DFT results

glassy InGaZnO$_{4}$, O atom (bonded to 3 In and 1 Zn; 3.37 Å from the defect) at an O vacancy (charge +2; the missing O was bonded to 3 In and 1 Ga; nearest metals Ga at 2.1 Å, In at 2.3 Å, In at 2.4 Å, In at 2.5 Å and Zn at 3.1 Å); HSE06 on r²SCAN geometries (remark: such values missed their lab check; a learned potential made the glass; includes a lasting rearrangement of the glass); ¹⁷O quadrupolar coupling constant C_Q: -3.80 MHz